First-principles data

crystal	symmetry	method	result
FeLiP	P4/nmm, tetragonal	r²SCAN	average iron spin moment with its induced spin polarisation included 2.4 Bohr magnetons
Cs₂LiMnO₄	Cmc2₁, orthorhombic	r²SCAN+U	average manganese spin moment with its induced spin polarisation included 2 Bohr magnetons
Br₆NbRbTl	C2/c, monoclinic	r²SCAN+rVV10	average niobium spin moment with its induced spin polarisation included 1 Bohr magnetons
PbCl2-type europium(II) chloride	-	r²SCAN+U	average europium spin moment with its induced spin polarisation included 6.98 Bohr magnetons
Sm3MnAlS7	P63	r²SCAN	average manganese spin moment with its induced spin polarisation included 4.92 Bohr magnetons
B₄LaMo₃O₁₂	R32, rhombohedral	r²SCAN+U	average molybdenum spin moment with its induced spin polarisation included 3 Bohr magnetons
Pr2MgIrO6	P21/c	r²SCAN	average iridium spin moment with its induced spin polarisation included 1 Bohr magnetons
double perovskite InO₆OsSr₂	-	r²SCAN	average osmium spin moment with its induced spin polarisation included 3 Bohr magnetons